Simulation summary

Q: What does PBEsol ΔSCF on r2SCAN+rVV10 geometries give for a surface Al atom (bonded to 5 O; 1.5 Å below the adsorbate-free surface's top heavy atom) beside reacted SiHMe3 (split into C2H7Si (on Al and O) and CH3 (on Al)) on bare α-Al2O3 (0001) substrate (θ = 0.73 nm⁻²) (remark: its lab check passed, but had no case like this; its calibration, in a metal, may not carry over; other products may be lower)?
A: The Al 2p3/2 XPS peak position on a binding-energy scale zeroed at the adsorbate-free surface's vacuum level and calibrated with one measured line is 78.76 eV.

Q: What does rev-vdW-DF2 give for solid Ga(C9H11F6N2O)(Me)2 (C9H11F6N2O has SMILES CN(C)CCN=C(C=C([O-])C(F)(F)F)C(F)(F)F) (ordered model of a disordered molecular solid, space group P21/c, 4 formula units in the primitive cell, assumed isostructural with the indium analog) (remark: this method missed its lab check on differences between like compounds; this functional's sublimation energies depend on the pseudopotentials)?
A: The static energy of sublimation ΔE_sub, phonons and molecular vibrations excluded is 106.6 kJ/mol, the sublimation enthalpy ΔH_sub at 298 K is 100.5 kJ/mol, the rigid-molecule static sublimation energy (in-crystal molecular geometry) is 115.2 kJ/mol and the molecular relaxation energy (gas-phase minimum minus isolated molecule at its crystal geometry) is -8.6 kJ/mol.

Task: estimate the PBE0-D3(BJ)//ωB97X-D3(BJ) result for gaseous HfEtCl2 (name: dichloro(ethyl)hafnium) (remark: not checked against measurements).
Answer: vertical ionization potential 7.55 eV, IE_ad (rearranged cation structure) 6.69 eV, vertical electron affinity 0.90 eV, EA_ad 0.92 eV and E(neutral) − E(anion) at the anion's equilibrium geometry 1.03 eV

Task: estimate the r2SCAN+rVV10 result for a 6-atom Mo cluster adsorbed on Si(111) whose top Si atoms each carry one CH3 (lowest-energy structure found, unreacted with the surface) (remark: this method missed its lab check; rests on an intact structure that is metastable against reacting with the surface).
Answer: energy per metal atom referenced to the bulk phase of the metal 3.20 eV, per-atom atomisation energy of the adsorbed cluster into gas-phase atoms, leaving the clean slab 2.79 eV, reaction energy for dissociation into adsorbed fragments of 4 and 2 atoms 5.22 eV and reaction energy for dissociation into adsorbed fragments of 3 and 3 atoms 6.93 eV

Q: What does rev-vdW-DF2 give for splitting of Rh(CH3)Cl2* into co-products RhCl2* and CH3* on the (111) face of rhodium?
A: The length of the breaking Rh-C bond in the transition state is 2.17 Å, the transition-state imaginary-mode wavenumber with immobile slab atoms, sign dropped is 41 cm^-1, the net adsorbate charge at the transition state from Bader analysis is -0.54 e and the zero-point energy correction to the forward activation energy is -0.05 eV.

Q: What does LAK + defect scattering theory give for Cl on Al's site in PtAl [P213] (remark: not checked against measurements; only the initial slope, as a whole at.% may add far less)?
A: The residual resistivity per atomic percent in the dilute limit is 198 μΩ cm per at.%.

Task: estimate the HSE06 on r2SCAN+rVV10 geometries result for a free-standing (011) slab of monoclinic (P21/c) ZrO2 with 8 cation layers (uncapped, lattice free to relax in plane, pre-relaxation areas) (remark: not checked against measurements).
Answer: surface energy σ (mean of both faces) 1.47 J/m2, energy measured from that of the bulk P21/c monoclinic structure 434.3 meV per cation and vacuum-level difference ΔE_vac between the two sides (absolute value) 0.00 eV

Q: What does rev-vdW-DF2//r2SCAN+rVV10 give for the reaction O-ZnEt* + H2O → O-Zn(OH)* + C2H6 (co-reactant's ligand exchange; following O-H* + ZnEt2 → O-ZnEt* + C2H6; the grafted Zn is bonded to one O and two OH of the surface) on hydroxylated β-Ga2O3(010), with 5.8 terminal OH and 5.8 bridging OH per nm² (1.37 nm² cell) (remark: not checked against measurements)?
A: The binding energy before reaction (negative if bound) is -0.74 eV, the energy of the separated products relative to the separated reactants is -0.99 eV, the E_rxn at the most stable site found (separated products vs. separated reactants) is -1.10 eV, the reaction energy ΔE, separated reactants → adsorbed products (before desorption) is -1.14 eV and the E_des (product) is 0.15 eV.

Q: What does RPBE//r2SCAN+rVV10 give for the reaction MeSO3H → CH3O3S* + H* (by C-H scission; MeSO3H = methanesulfonic acid) on bare Cu(111) (0.88 nm² cell) (remark: not checked against measurements)?
A: The ΔE_r for forming the adsorbed products from the non-interacting reactants, with the surface annealed is 1.25 eV.

Task: estimate the transition-state theory on ωB97M-V//r2SCAN+rVV10 result for the reaction Mo(CO)6 → Mo(CO)5* + CO at a full inhibitor layer of pivalic acid (bound by tBuCOOH + OH* → C5H9O2* + H2O; 2.8 per nm²), less one molecule per cell, on amorphous SiO2 with 4.1 OH per 100 Å² of surface (A = 1.45 nm², P = 10 Pa) (remark: not checked against measurements; one patch of a glass that a learned potential made; the slab has a lower form; with estimated vibrations).
Answer: lg(k/s⁻¹) for the reaction starting from the adsorbed state, 250 °C 0.5

Q: What does PBEsol + Boltzmann transport with electron-phonon scattering give for CrB-type HfAl (setting with a shortest and b longest) (remark: the same calculation in r2SCAN missed its lab check on Hall coefficients for a constant mean free path; so anisotropic that a polycrystal's value can lie far from the mean)?
A: The ordinary Hall coefficient R_0 at 295 K in a weak field parallel to a (negative for electron-like carriers) is 10.8 ×10⁻¹⁰ m³/C, the ordinary low-field Hall coefficient R_H for B ∥ b at 295 K (negative for electrons) is 0.686 ×10⁻¹⁰ m³/C, the low-field ordinary R_H (295 K, H ∥ c) is 1.49 ×10⁻¹⁰ m³/C, the ordinary Hall coefficient R_0 in the weak-field limit at 295 K, averaged over directions (negative for electron-like carriers) is 4.31 ×10⁻¹⁰ m³/C and the lattice-scattering-limited Hall mobility at 295 K based on averages over directions is 15 cm²/Vs.

Task: estimate the HSE06 ΔSCF result for an O atom (bonded to 1 Si at 1.64 Å and 2 Hf at 2.16 to 2.17 Å; 0.1 Å into the amorphous SiO2 from the interface) in a stack of orthorhombic HfO2(100)/amorphous SiO2 stack (remark: atoms' shifts narrowly missed their lab check; one small model of the interface; includes this model's interface dipole).
Answer: ΔE_B(O 1s) relative to the average in the orthorhombic HfO2 interior 0.48 eV